* Ge2Bi2STe4 [R3m, #160], neutral germanium monovacancy (next to 3 Te), cell size N_atoms = 36: r2SCAN+rVV10 mean radial shift ⟨Δr⟩ of the defect's first neighbours (negative if inward) 0.039 angstrom, largest host-atom relaxation distance 0.529 angstrom
* Pd2ZnIn [Fm-3m, #225], neutral palladium monovacancy, cell size N_atoms = 32: r2SCAN mean radial shift ⟨Δr⟩ of the defect's first neighbours (negative if inward) -0.087 angstrom, largest host-atom relaxation distance 0.164 angstrom
* SrCaCu2P2 [P-3m1], neutral Cu vacancy, 24-atom cell: r2SCAN mean radial shift ⟨Δr⟩ of the defect's first neighbours (negative if inward) 0.046 angstrom, largest host-atom relaxation distance 0.103 angstrom
* TiZn6 [R-3m, #166], neutral titanium-on-zinc antisite (next to 3 Ti and 8 Zn), cell size N_atoms = 28: r2SCAN mean radial shift ⟨Δr⟩ of the defect's first neighbours (negative if inward) 0.019 angstrom, largest host-atom relaxation distance 0.236 angstrom
* ordered In0.5Ga0.5P [Cm, #8], neutral gallium monovacancy (site 2 of 2), cell size N_atoms = 32: r2SCAN mean radial shift ⟨Δr⟩ of the defect's first neighbours (negative if inward) -0.125 angstrom, largest host-atom relaxation distance 0.198 angstrom
* Ti3NbC2N2 [Cmmm], neutral Ti vacancy (next to 2 C and 4 N), 32-atom cell: r2SCAN mean radial shift ⟨Δr⟩ of the defect's first neighbours (negative if inward) 0.091 angstrom, largest host-atom relaxation distance 0.140 angstrom
* In3NP2 [P3m1, #156], neutral nitrogen monovacancy, +0.8% equibiaxial strain in (0001) ∥ cubic {111}, supercell size: 24 atoms: PBEsol mean radial shift ⟨Δr⟩ of the defect's first neighbours (negative if inward) 0.028 angstrom, largest host-atom relaxation distance 0.532 angstrom
* Mg4ZrNb3N8 [R-3m, #166], neutral magnesium monovacancy (site 1 of 2), cell size N_atoms = 32: r2SCAN mean radial shift ⟨Δr⟩ of the defect's first neighbours (negative if inward) 0.078 angstrom, largest host-atom relaxation distance 0.091 angstrom
* TaW2MoSi8 [C2/m], neutral Ta-on-W antisite, 36-atom cell: r2SCAN mean radial shift ⟨Δr⟩ of the defect's first neighbours (negative if inward) 0.014 angstrom, largest host-atom relaxation distance 0.020 angstrom
* NiCu [P63/mmc, #194], neutral copper monovacancy, cell size N_atoms = 36: r2SCAN mean radial shift ⟨Δr⟩ of the defect's first neighbours (negative if inward) -0.029 angstrom, largest host-atom relaxation distance 0.038 angstrom
* ZnIn2VO6 [P1, #1], neutral indium monovacancy (site 1 of 2), cell size N_atoms = 30: r2SCAN mean radial shift ⟨Δr⟩ of the defect's first neighbours (negative if inward) 0.103 angstrom, largest host-atom relaxation distance 0.438 angstrom
* CsAsH2 [Cm], neutral Cs vacancy, 48-atom cell: PBEsol mean radial shift ⟨Δr⟩ of the defect's first neighbours (negative if inward) -0.110 angstrom, largest host-atom relaxation distance 0.603 angstrom
* BaAu3Bi3 [P63/m, #176], neutral barium-on-bismuth antisite, cell size N_atoms = 28: r2SCAN mean radial shift ⟨Δr⟩ of the defect's first neighbours (negative if inward) -0.053 angstrom, largest host-atom relaxation distance 0.240 angstrom
* HfAg3S4 [P-43m, #215], neutral hafnium monovacancy, cell size N_atoms = 32: r2SCAN mean radial shift ⟨Δr⟩ of the defect's first neighbours (negative if inward) -0.034 angstrom, largest host-atom relaxation distance 0.239 angstrom
* Sc2TiZnN [P4/mmm, #123], neutral nitrogen monovacancy, cell size N_atoms = 30: r2SCAN mean radial shift ⟨Δr⟩ of the defect's first neighbours (negative if inward) 0.029 angstrom, largest host-atom relaxation distance 0.057 angstrom
* CaPt3P [Pm, #6], neutral phosphorus monovacancy, cell size N_atoms = 30: r2SCAN mean radial shift ⟨Δr⟩ of the defect's first neighbours (negative if inward) -0.102 angstrom, largest host-atom relaxation distance 0.138 angstrom
* Ti4CoAg [P4/mmm, #123], neutral titanium monovacancy (13-fold site), cell size N_atoms = 24: r2SCAN mean radial shift ⟨Δr⟩ of the defect's first neighbours (negative if inward) -0.016 angstrom, largest host-atom relaxation distance 0.103 angstrom
* Sr2CuF6 [Cmce, #64], neutral strontium monovacancy, cell size N_atoms = 36: PBEsol mean radial shift ⟨Δr⟩ of the defect's first neighbours (negative if inward) 0.349 angstrom, largest host-atom relaxation distance 0.633 angstrom
* Li3AlGa2O6 [C2/m, #12], neutral lithium monovacancy (site 2 of 2), cell size N_atoms = 36: r2SCAN mean radial shift ⟨Δr⟩ of the defect's first neighbours (negative if inward) 0.056 angstrom, largest host-atom relaxation distance 0.074 angstrom
* In3Ga3As4Sb2 [Pmm2, #25], neutral antimony-on-gallium antisite (site 3 of 3), cell size N_atoms = 24: r2SCAN mean radial shift ⟨Δr⟩ of the defect's first neighbours (negative if inward) 0.227 angstrom, largest host-atom relaxation distance 0.351 angstrom
* ordered Si0.5Ge0.1Sn0.4 [I-4m2, #119], neutral silicon-on-tin antisite (site 1 of 2), cell size N_atoms = 30: r2SCAN mean radial shift ⟨Δr⟩ of the defect's first neighbours (negative if inward) -0.179 angstrom, largest host-atom relaxation distance 0.191 angstrom
* Ba2Cd2As3 [C2/m, #12], neutral arsenic monovacancy (3-fold site), cell size N_atoms = 42: r2SCAN mean radial shift ⟨Δr⟩ of the defect's first neighbours (negative if inward) -0.170 angstrom, largest host-atom relaxation distance 0.680 angstrom
* Sb6STe8 [Cm, #8], neutral tellurium monovacancy (site 5 of 5), cell size N_atoms = 30: r2SCAN+D3(BJ) mean radial shift ⟨Δr⟩ of the defect's first neighbours (negative if inward) -0.143 angstrom, largest host-atom relaxation distance 0.650 angstrom
* Ti2Pt9Ge [P4/mmm, #123], neutral platinum monovacancy (site 1 of 4), cell size N_atoms = 24: r2SCAN mean radial shift ⟨Δr⟩ of the defect's first neighbours (negative if inward) -0.035 angstrom, largest host-atom relaxation distance 0.074 angstrom
* ScSbSeTe2 [C2/m, #12], neutral tellurium monovacancy (next to 3 Sb), cell size N_atoms = 30: r2SCAN+D3(BJ) mean radial shift ⟨Δr⟩ of the defect's first neighbours (negative if inward) -0.195 angstrom, largest host-atom relaxation distance 0.318 angstrom
* Y3NiCu2Al3 [P31m, #157], neutral aluminum monovacancy, cell size N_atoms = 27: r2SCAN mean radial shift ⟨Δr⟩ of the defect's first neighbours (negative if inward) 0.142 angstrom, largest host-atom relaxation distance 0.274 angstrom
* Zn3Ga2Si3N8 [Cmm2, #35], neutral nitrogen monovacancy (next to 1 Ga and 3 Si), cell size N_atoms = 32: r2SCAN mean radial shift ⟨Δr⟩ of the defect's first neighbours (negative if inward) -0.035 angstrom, largest host-atom relaxation distance 0.452 angstrom
* TaTi3Si2Ge2 [Pmm2], neutral Si vacancy (site 2 of 2), 32-atom cell: r2SCAN mean radial shift ⟨Δr⟩ of the defect's first neighbours (negative if inward) -0.054 angstrom, largest host-atom relaxation distance 0.208 angstrom
* ordered Sn0.25Si0.75 [P3m1, #156], neutral tin monovacancy (site 2 of 3), cell size N_atoms = 36: r2SCAN mean radial shift ⟨Δr⟩ of the defect's first neighbours (negative if inward) -0.494 angstrom, largest host-atom relaxation distance 0.617 angstrom
* Ga5AlSb6 [Pmm2, #25], neutral antimony monovacancy (site 1 of 4), cell size N_atoms = 24: r2SCAN mean radial shift ⟨Δr⟩ of the defect's first neighbours (negative if inward) -0.145 angstrom, largest host-atom relaxation distance 0.621 angstrom
* SrAg4In8 [C2/m], neutral In vacancy (14-fold site), 26-atom cell: r2SCAN mean radial shift ⟨Δr⟩ of the defect's first neighbours (negative if inward) -0.068 angstrom, largest host-atom relaxation distance 0.333 angstrom
* MgRu6As4 [P-6m2, #187], neutral ruthenium monovacancy (11-fold site), cell size N_atoms = 33: r2SCAN mean radial shift ⟨Δr⟩ of the defect's first neighbours (negative if inward) -0.048 angstrom, largest host-atom relaxation distance 0.181 angstrom